RPBE run on hexagonal Co (P6_3/mmc), in shear on (11-22) along [11-2-3], other stresses relaxed (remark: the same calculation in PBEsol missed its lab check; the functionals may not fail in the same way) finished: τ_ideal (true shear stress, first peak) = 7.84 GPa